When a surface Hf atom (bonded to 6 O, and to N of the adsorbate; 1.8 Å below the adsorbate-free surface's top heavy atom) beside the adsorbed product of the step O-H* + O-Sn(NMe2)3* → (O)2Sn(NMe2)2* + HNMe2 (earlier: Sn(NMe2)4 binds at O-H and loses NMe2 as HNMe2) on hydroxylated m-HfO2(-111) with terminal and bridging OH coverages of 2.3 and 2.3 nm⁻² (at a coverage of 0.76/nm²) is calculated with r2SCAN ΔSCF on r2SCAN+rVV10 geometries (remark: its lab check passed, but had no case like this; the product may have lower forms; less sure for a transition metal in a compound), the E_B(Hf 4f7/2) − E_B(substrate Hf 4f7/2) is 0.06 eV, the initial-state part of BE(Hf 4f7/2) − BE(substrate Hf 4f7/2) is 0.07 eV and the final-state contribution to the Hf 4f7/2 core-level shift relative to the substrate peak is -0.01 eV.